First-principles data

formula  symmetry  case  theory  remark  result
cubic ScPdSb  No. 216  using the ScNiSb cell parameters  GGA-PBE  -  direction-averaged hole mass m_h (harmonic mean) 0.332 mₑ; G_H 60.87 GPa; Young's modulus (Voigt–Reuss–Hill average) 163.6 GPa; elastic stiffness constant C11 240.4 GPa; elastic stiffness constant C12 141.6 GPa
orthorhombic Sn2AsBr  No. 38  -  rev-vdW-DF2  doubtful  mean density of states in a window of roughly ±0.2 eV centred on E_F 0.141 states/eV per atom